Simulation summary

compound; space group; observed; functional; enthalpy of formation [eV/atom]
CsCl-type PdLu; -; -; BLYP; -0.98
chalcopyrite ZnSiAs2; I-42d; formation enthalpy -92.9 kJ/mol; r2SCAN0; -0.33